Simulation summary

* Ti3Pt4Bi2Sb2 (space group I-42m): r2SCAN meta-GGA formation enthalpy -0.74 eV/atom
* Zr6O (space group P-31c): r2SCAN meta-GGA PDOS(EF) of zirconium 4d orbitals per eV per atom of Zr 0.46, PDOS(EF) of oxygen 2p orbitals per eV per atom of O 0.008
* C14H15N3O (space group P21): r2SCAN+rVV10 average QTAIM atomic volume of C 10.0 Å³, average QTAIM atomic volume of H 6.0 Å³, average QTAIM atomic volume of O 16.3 Å³, average QTAIM atomic volume of N 14.5 Å³
* La2MgPt4Zn3 (space group P-4m2): r2SCAN meta-GGA interband ε2 at 3 eV 11, interband ε2 at 5 eV 6.1